Simulation summary

Task: estimate the PBE result for a (100) film of Pt$_{2}$GeSi (thickness: approx. 7 Å, indexing: ordered cell, substitution: Pb for outermost Ge).
Answer: density of states within about 0.2 eV of the Fermi level 0.410 states/eV per atom